Simulation summary

orthorhombic ordered In$_{0.6}$Al$_{0.4}$P$_{0.6}$As$_{0.4}$ [Imm2] | HSE06 (remark: doubtful: it includes the strain energy of another functional's geometry) | heat of formation: -0.46 eV per atom
LiNbO3-type zinc metagermanate | RPA@r²SCAN | heat of formation: -1.77 eV per atom
manganese aluminum boride MAB phase, under uniaxial strain of +2% in the [100] direction | HSE06 | magnetization M: 0.20 μB per atom
rhombohedral FeAuF$_{6}$ [R$\bar{3}$], biaxially strained by +1.6% in the (10$\bar{1}$0) plane, cell otherwise fixed | BLYP | magnetization M: 0.38 μB per atom
hexagonal BaAgSb [P6$_{3}$/mmc] | HSE06 (remark: doubtful: it includes the strain energy of another functional's geometry) | heat of formation: -0.93 eV per atom
fluorite-type strontium chloride | r2SCAN (remark: without LO-TO splitting) | maximum zone-center phonon frequency (no LO-TO splitting): 185 1/cm
hexagonal ordered ZrPtGa$_{0.5}$Al$_{0.5}$ [P$\bar{6}$m2] | PBEsol | c-axis resistivity–mean free path product: 4.734 10⁻¹⁶ Ω m²
Zr2TiPt [P4/mmm] | PBEsol | theoretical bandgap energy: 0.00 eV